First-principles data

Mn4AlSnC2 (P-6m2) by PBEsol (remark: not the ground state) => volume 11.5 Å3/atom
DyCo2Si2 (I4/mmm), neutral Si-on-Co antisite, 25-atom cell, from the pure elements by PBEsol => energy of formation 1.12 eV